Within DFT-PBEsol, orthorhombic IrRhO₄ (space group Cmmm) (+1.6% uniaxial strain along [001]) is found to have a distance from rhodium to the furthest atom in its first coordination sphere of 1.993 Å and an average transverse strain of -0.537 %.
orthorhombic AlPtRhFe (space group Pmmm) (at 1.5 GPa) was studied in DFT-PBEsol, where its distance from rhodium to the furthest atom in its first coordination sphere equals 2.819 Å and its relative volume change equals -0.695 %.